Calculated properties

GGA-PBEsol gives Mn substituting for Al at the Σ5 (310)[001] symmetric tilt grain boundary in θ-CuAl2 (one solute atom per 0.91 nm²) (remark: not checked against measurements) a segregation energy from a substitutional site in bulk CuAl2 (negative if bound) (most stable site) of -0.33 eV.